## Mg$_{3}$S$_{2}$Se (space group I4/mmm)
PET-OMat-S (machine-learned potential) results
energy of formation: -1.35 eV per atom

## Al2NP (space group R3m), on the lattice of Ga2NP
LAK results
calculated smallest direct gap: 0.235 eV

## rhombohedral SbI$_{3}$, under biaxial strain of +1% in the (0001) plane
PBE+D3(BJ) results
static permittivity: 16.4
measured: unstrained SbI3 (R-3): static permittivity 9.1 (293 K, at 375 MHz)

## CdPbS2 (space group P-4m2), on the lattice of CdHgS2
PBE results
remark: without LO-TO splitting
top optical phonon: 299 cm⁻¹

## Co$_{2}$PdNi$_{3}$ (space group P3m1)
PET-OMat-S (machine-learned potential) results
energy of formation: 0.06 eV per atom

## HfPtSi (space group F-43m), same cell size and shape as TiPtSi
GW (G0W0 from PBEsol) results
calculated smallest direct gap: 2.833 eV

## ordered In$_{0.5}$Ga$_{0.5}$S (space group P-6m2), under biaxial strain of +2.25% in the (0001) plane
HSE06@PBE results
calculated smallest direct gap: 1.345 eV

## TlInS$_{2}$-III, +2% biaxial strain parallel to (11-20), zero out-of-plane strain
MACE-MPA-0 (machine-learned potential) results
lowest optical phonon at the zone centre (negative if imaginary): -27.53 cm⁻¹